Simulation summary

Calculations on Ti2NbMn3 (P4/mmm) with rev-vdW-DF2 yield a density of electronic states g(E) within roughly 0.4 eV on either side of the Fermi level of 0.928 states/eV per atom, a spin polarisation in the vicinity of the Fermi level of -32.82 % and a highest spin moment of any atom of 1.450 μB. With r2SCAN, we obtain for the Sn2Ga3CoSc3 (10-10) surface (P-62m) (t_film = 6.0 Å) an average nearest-neighbour interatomic distance of 2.613 angstrom, a slab thickness d between the centres of the outermost atoms of 4.578 angstrom and a shortest interatomic distance d_min of 2.440 angstrom. With PBEsol, we obtain for a neutral tin vacancy (5-fold site) in Sn3GaCu4Sr2 (P-4m2) (30-atom cell, μi = μi(pure element)) (remark: doubtful) a formation energy of 2.07 eV. Calculations on a neutral platinum vacancy (next to 12 Pt) in Pt7Mo (I4/mmm) (periodic cell with 40 atoms) with OFR2 yield a density of electronic states g(E) within roughly 0.4 eV on either side of the Fermi level of 1.151 states/eV per atom.